Calculated properties

HSE06 on r2SCAN geometries predicts that an O atom (bonded to 3 Ga at 1.85 to 2.01 Å) in non-crystalline Ga-Zn oxide of metal composition Ga:Zn = 5:1 (pristine structure from quench run 8) (remark: such values missed their lab check; a learned potential made the glass) has a ¹⁷O quadrupole coupling constant (C_Q) of 5.89 MHz. r²SCAN predicts that an O atom (bonded to 1 In and 2 Ga; 3.89 Å from the defect) at an O vacancy (charge 0; the missing O was bonded to 1 In and 2 Ga; nearest metals Ga at 1.5 Å, In at 1.8 Å, Ga at 2.3 Å, Ga at 3.2 Å and Ga at 3.4 Å) in amorphous In-Ga oxide (In:Ga = 1:5) (remark: such values missed their lab check; a learned potential made the glass; the sign means little, as η is near 1) has a ¹⁷O quadrupole coupling constant (C_Q) of -5.00 MHz and an EFG asymmetry parameter η of 0.94. HSE06 on r2SCAN geometries gives an O atom (bonded to 1 In, 1 Ga and 1 Zn; 3.53 Å from the defect) at an O vacancy (charge +2; the missing O was bonded to 3 In and 1 Zn; nearest metals In at 2.1 Å, In at 2.4 Å, In at 2.7 Å, Zn at 2.8 Å and Zn at 3.4 Å) in amorphous oxide with a metal composition of In:Ga:Zn = 2:1:3 (remark: such values missed their lab check; a learned potential made the glass; includes a lasting rearrangement of the glass; the sign means little, as η is near 1) a ¹⁷O quadrupole coupling constant (C_Q) of 5.53 MHz. LAK on r2SCAN geometries predicts that an O atom (bonded to 4 In; 2.58 Å from the defect) at an O vacancy holding two H (charge 0; as two H on metals; the missing O was bonded to 4 In; nearest metals In at 1.9 Å, In at 2.1 Å, In at 2.4 Å, In at 2.6 Å and In at 3.4 Å) in non-crystalline In-Zn oxide of metal composition In:Zn = 2:1 (remark: such values missed their lab check; a learned potential made the glass) has a ¹⁷O quadrupole coupling constant (C_Q) of 1.70 MHz. HSE06 on r2SCAN geometries predicts that an O atom (bonded to 1 In and 2 Ga at 1.85 to 2.15 Å) in non-crystalline In-Ga oxide of metal composition In:Ga = 2:1 (pristine structure from quench run 3) (remark: such values missed their lab check; a learned potential made the glass) has a ¹⁷O quadrupole coupling constant (C_Q) of 3.20 MHz. HSE06 on r2SCAN geometries gives an O atom (bonded to 1 Ga and 2 Zn at 1.83 to 2.01 Å) in non-crystalline Ga-Zn oxide of metal composition Ga:Zn = 1:2 (pristine structure from quench run 6) (remark: such values missed their lab check; a learned potential made the glass) a ¹⁷O quadrupole coupling constant (C_Q) of 4.13 MHz. LAK on r2SCAN geometries predicts that an O atom (bonded to 2 Ga and 1 Zn; 4.00 Å from the defect) at an O vacancy with one H 2.8 Å away (charge -1; as H on metal; the missing O was bonded to 2 Ga and 1 Zn; the metals nearest to the vacant site are Ga at 1.5 Å, Ga at 1.5 Å, Zn at 2.6 Å, Ga at 3.5 Å and Zn at 3.5 Å) in non-crystalline Ga-Zn oxide of metal composition Ga:Zn = 2:1 (remark: such values missed their lab check; a learned potential made the glass; metals trap two of the electrons) has a ¹⁷O quadrupole coupling constant (C_Q) of 5.55 MHz. r²SCAN gives an O atom (bonded to 1 In and 2 Ga; 3.19 Å from the defect) at an O vacancy (charge +2; the missing O was bonded to 1 In and 2 Ga; nearest metals Ga at 2.0 Å, Ga at 2.3 Å, In at 2.5 Å, Ga at 2.9 Å and Ga at 3.1 Å) in non-crystalline In-Ga oxide of metal composition In:Ga = 1:2 (remark: such values missed their lab check; a learned potential made the glass) a ¹⁷O quadrupole coupling constant (C_Q) of 6.37 MHz and an EFG asymmetry parameter η of 0.61. HSE06 on r2SCAN geometries gives an O atom (bonded to 3 In and 1 Ga at 1.84 to 2.52 Å) in non-crystalline In-Ga oxide of metal composition In:Ga = 3:1 (pristine structure from quench run 5) (remark: such values missed their lab check; a learned potential made the glass; the sign means little, as η is near 1) a ¹⁷O quadrupole coupling constant (C_Q) of -3.59 MHz. r²SCAN predicts that an O atom (bonded to 2 In and 2 Ga; 3.33 Å from the defect) at an O vacancy (charge +2; the missing O was bonded to 1 In, 2 Ga and 1 Zn; nearest metals In at 2.3 Å, Zn at 2.4 Å, Ga at 2.6 Å, Ga at 2.7 Å and Ga at 3.1 Å) in amorphous In-Ga-Zn oxide (In:Ga:Zn = 3:2:1) (remark: such values missed their lab check; a learned potential made the glass; the sign means little, as η is near 1) has a ¹⁷O quadrupole coupling constant (C_Q) of 3.69 MHz and an EFG asymmetry parameter η of 0.92. r²SCAN gives an O atom (bonded to 1 In, 1 Ga and 1 Zn; to 1 In, 1 Ga and 2 Zn without the defect; 3.37 Å from the defect) at interstitial H (charge -1; as a hydroxyl; nearest metals Zn at 2.5 Å, Zn at 2.6 Å, In at 2.8 Å, Ga at 2.9 Å and Zn at 3.1 Å) in low-density amorphous structure of InGaZnO<sub>4</sub> at 5.24 grams per cubic centimetre (remark: such values missed their lab check; a learned potential made the glass; the structure isn't a minimum in HSE06; metals trap two of the electrons, and in HSE06 such forms are almost never as stable as charge +1) a ¹⁷O quadrupole coupling constant (C_Q) of 4.43 MHz and an EFG asymmetry parameter η of 0.40. r²SCAN gives an O atom (bonded to 3 Ga; 2.80 Å from the defect) at an O vacancy holding two H (charge 0; as two H on metals; the missing O was bonded to 3 Ga and 1 Zn; nearest metals Ga at 1.7 Å, Ga at 2.0 Å, Ga at 2.4 Å, Zn at 2.7 Å and Ga at 3.5 Å) in amorphous oxide with a metal composition of In:Ga:Zn = 1:4:1 (remark: such values missed their lab check; a learned potential made the glass) a ¹⁷O quadrupole coupling constant (C_Q) of 3.15 MHz and an EFG asymmetry parameter η of 0.45. HSE06 on r2SCAN geometries gives an O atom (bonded to 3 In and 1 Zn; 2.83 Å from the defect) at an O vacancy (charge 0; the missing O was bonded to 2 In, 1 Ga and 1 Zn; nearest metals Zn at 1.7 Å, Ga at 1.7 Å, In at 2.4 Å, In at 2.4 Å and Ga at 3.3 Å) in amorphous oxide with a metal composition of In:Ga:Zn = 4:1:1 (remark: such values missed their lab check; a learned potential made the glass) a ¹⁷O quadrupole coupling constant (C_Q) of 4.33 MHz. r²SCAN predicts that an O atom (of a hydroxyl; neighbours Ga at 2.12 Å (which has 5 O), In at 2.15 Å (5 O), In at 2.27 Å (6 O); H at 0.975 Å; 0.97 Å from the defect) at interstitial H (charge -1; as a hydroxyl; nearest metals In at 2.4 Å, Ga at 2.5 Å, In at 2.8 Å, In at 2.8 Å and In at 3.2 Å) in amorphous oxide with a metal composition of In:Ga:Zn = 2:1:1 (remark: such values missed their lab check; a learned potential made the glass; it may ionize in a larger cell; metals trap two of the electrons, and in HSE06 such forms are almost never as stable as charge +1; includes a lasting rearrangement of the glass) has a ¹⁷O quadrupole coupling constant (C_Q) of -5.06 MHz and an EFG asymmetry parameter η of 0.24. HSE06 on r2SCAN geometries predicts that an O atom (bonded to 3 Ga at 1.85 to 2.02 Å) in amorphous In-Ga-Zn oxide (In:Ga:Zn = 2:3:1) (defect-free, quenched sample 8) (remark: such values missed their lab check; a learned potential made the glass) has a ¹⁷O quadrupole coupling constant (C_Q) of 3.50 MHz. LAK on r2SCAN geometries gives an O atom (bonded to 1 Ga and 2 Zn; 2.86 Å from the defect) at an O vacancy (charge 0; the missing O was bonded to 1 Ga and 2 Zn; nearest metals Ga at 1.5 Å, Zn at 1.5 Å, Zn at 2.2 Å, Zn at 3.2 Å and Zn at 3.6 Å) in non-crystalline Ga-Zn oxide of metal composition Ga:Zn = 1:5 (remark: such values missed their lab check; a learned potential made the glass) a ¹⁷O quadrupole coupling constant (C_Q) of 4.13 MHz. r²SCAN predicts that an O atom (bonded to 4 Zn; 3.73 Å from the defect) at an O vacancy (charge 0; the missing O was bonded to 1 Ga and 2 Zn; nearest metals Ga at 1.5 Å, Zn at 1.7 Å, Zn at 2.2 Å, Zn at 3.1 Å and Zn at 3.2 Å) in amorphous In-Ga-Zn oxide (In:Ga:Zn = 1:1:4) (remark: such values missed their lab check; a learned potential made the glass) has a ¹⁷O quadrupole coupling constant (C_Q) of -2.31 MHz and an EFG asymmetry parameter η of 0.53. r²SCAN gives an O atom (bonded to 2 Ga and 2 Zn; 3.73 Å from the defect) at an O vacancy holding one H (charge -1; as H on metal; the missing O was bonded to 1 Ga and 3 Zn; nearest metals Zn at 1.7 Å, Zn at 1.9 Å, Ga at 2.2 Å, Zn at 2.6 Å and Ga at 3.2 Å) in amorphous Ga-Zn oxide (Ga:Zn = 1:1) (remark: such values missed their lab check; a learned potential made the glass; metals trap two of the electrons) a ¹⁷O quadrupole coupling constant (C_Q) of 2.36 MHz and an EFG asymmetry parameter η of 0.89. r²SCAN predicts that an O atom (bonded to 1 In and 2 Ga; 2.89 Å from the defect) at an O vacancy holding one H (charge +1; as H on metal; the missing O was bonded to 1 In and 2 Ga; nearest metals Ga at 1.9 Å, In at 2.2 Å, Ga at 2.4 Å, Ga at 2.9 Å and Ga at 3.5 Å) in non-crystalline In-Ga oxide of metal composition In:Ga = 1:1 (remark: such values missed their lab check; a learned potential made the glass) has a ¹⁷O quadrupole coupling constant (C_Q) of 6.09 MHz and an EFG asymmetry parameter η of 0.16. r²SCAN gives an O atom (bonded to 3 In and 1 Zn at 2.01 to 2.24 Å) in non-crystalline In-Zn oxide of metal composition In:Zn = 5:1 (pristine structure from quench run 5) (remark: such values missed their lab check; a learned potential made the glass) a ¹⁷O quadrupole coupling constant (C_Q) of 3.03 MHz and an EFG asymmetry parameter η of 0.58.